Q: What does hybrid DFT (HSE06) give for the (10-10) surface of Mg3RuPd2Sn3 (P-62m) (6.6 Å film)?
A: The calculated band gap E_g is 0.00 eV.

Task: estimate the optB86b-vdW result for CaAlSiO4F (C2/c).
Answer: electron effective mass 0.49 m₀